cubic Y2O3 (Ia-3), Zr on Y's site next to interstitial H, charge -1, spin 1/2, on the Y site with 6 O at a mean 2.28 Å, about C1 symmetry, nucleus: Y with 6 O at 2.25 to 2.36 Å, 3.78 Å from the atom with the most spin by PBEsol on HSE06 geometries (remark: hardly checked against measurements for such a metal; the isotropic part lacks core polarization) -> isotropic part of the ⁸⁹Y hyperfine tensor -6.05 MHz, axial component b of the ⁸⁹Y hyperfine tensor (where A∥ = a + 2b) -1.43 MHz